Calculated properties

Task: estimate the HSE06+D3(BJ) result for ordered GaSe0.375S0.625 [Cm, #8] (remark: doubtful: it includes the strain energy of another functional's geometry).
Answer: mixing enthalpy with respect to P-6m2 GaSe and P-6m2 GaS 6.678 meV per atom

Task: estimate the HSE06+D3(BJ) result for ordered GaSe0.125S0.875 [Cm, #8] (remark: doubtful: it includes the strain energy of another functional's geometry).
Answer: mixing enthalpy with respect to P-6m2 GaSe and P-6m2 GaS 4.071 meV per atom